formula  method  valence offset (film less substrate) [eV]  conduction offset (film less substrate) [eV]
cubic TlBr(110) on hexagonal MoTe2(0001)  r2SCAN+rVV10 with HSE06 band edges  -0.580  0.0622
monoclinic AlNbO4(110) on tetragonal CuGaS2(110)  r2SCAN+rVV10 with HSE06 band edges  -2.94  -0.00932
defect chalcopyrite ZnIn2Se4(100) on orthorhombic CaZrO3(010)  r2SCAN+rVV10 with HSE06 band edges  -0.229  -4.05
trigonal Se(10-10) on α-CaF2(111)  r2SCAN+rVV10 with HSE06 band edges  4.03  -3.89